HSE06 ΔSCF on r²SCAN+rVV10 geometries gives a surface O atom (bonded to H and Al, and to Nb of the adsorbate; donating 2 H bonds to O; 0.4 Å above the adsorbate-free surface's top heavy atom) beside intact adsorbed NbF5 on hydroxylated α-Al2O3 (0001) facet with bridge-bonded OH at a surface concentration of 15.3/nm² (coverage 0.73 per nm²) (remark: its lab check passed, but had no case like this; a bond of the surface opens) an O 1s core-level binding energy (CLBE, from the surface's pre-adsorption vacuum level, aligned to one measured peak) of 536.37 eV and an O 1s binding energy shift relative to the substrate peak of 2.21 eV.